Within HSE06 on r2SCAN geometries, the O atom (of those within 4 Å) whose 1s level changes most at an O vacancy (charge +2) in amorphous multicomponent oxide with In, Ga and Zn cations in a mole ratio of 2:1:1 (remark: such values missed their lab check; a learned potential made the glass; some sites aren't minima in HSE06; some sites include a lasting rearrangement of the glass) is found to have an unsigned ¹⁷O QCC (C_Q), avg. of the 3 O(2 In, 2 Zn) sites of 2.98 MHz and a size of the quadrupole coupling C_Q of ¹⁷O (mean over the 5 sites where it's bonded to 1 In, 1 Ga and 1 Zn) of 4.65 MHz.